First-principles data

The (101) surface of Th2Au in I4/mcm (ending in Th over Au) was studied in r2SCAN, where its tensile surface stress τ averaged over in-plane directions equals 1.5 N/m.